First-principles data

pyrite-type SiP2 / rSCAN / density of states within about 0.4 eV of the Fermi level: 0.103 states/eV per atom